DFT results

[rSCAN] 6H-ZnS, Ta at the Zn position (site 3 of 3), 1 in 18 (remark: doubtful: the moment doesn't fit the electron count, so bands are partly filled on this k-mesh): net spin moment of the cell = 1.5 μB, largest spin moment on one atom = 0.916 μB